According to r2SCAN+rVV10 on r2SCAN geometries, interstitial Li in a-SiCN:H with 21 at.% H (charge +1, Fermi level at mid-gap, mean over cells' lowest sites) (remark: not checked against measurements; the glass is a bond-switching model; the guest binds to a flaw of the glass in some cells; the glass settled further in some cells) has a formation energy in the Li-rich limit (bulk Li reference) of -1.24 eV and a dissolution energy with respect to a free Li atom of -2.86 eV.
According to DD-PBE0 on r2SCAN geometries, an extra Zn atom in amorphous SiOₓ with x = 1.5 (charge 0, mean over cells' lowest sites) (remark: not checked against measurements; the glass is a bond-switching model) has a dissolution energy with respect to a free Zn atom of 0.15 eV.
At the r2SCAN+rVV10 level, one Ne atom in phosphosilicate glass (PSG) with P:Si = 1:8 (Si<sub>32</sub>P<sub>4</sub>O<sub>74</sub> model) (at one cell's lowest site, centred 2.96 Å from the nearest atom of the undisturbed glass, closest contact Ne to O 2.97 Å) (remark: not checked against measurements; the glass is a bond-switching model) shows a gas insertion energy E<sub>ins</sub> (w.r.t. the free gas, negative for binding) of -0.16 eV and a zero-point energy (ZPE) contribution to the energy of solution of 0.01 eV.
According to r2SCAN+rVV10 on r2SCAN geometries, interstitial Rh in amorphous SiO<sub>2</sub> (charge 0, mean over cells' lowest sites) (remark: not checked against measurements; a learned potential made the glass) has a formation energy in the Rh-rich limit (bulk Rh reference) of 3.81 eV and a dissolution energy with respect to a free Rh atom of -1.98 eV.